Calculated properties

When the band of the twist of BH2 bonded to C and Si (one mode per cell) at the reacting site after the step BH3(g) → BH2* + H* (at the two atoms of one dimer (bare Si and bare C)) on bare Si(001) slab with the (2×1) reconstruction (slab model with a cell area of 2.4 nm²) is calculated with rev-vdW-DF2 (remark: not checked against measurements; the product may have lower forms), the integrated IR absorption intensity per cell, polarised along the surface normal is 0.0 km/mol.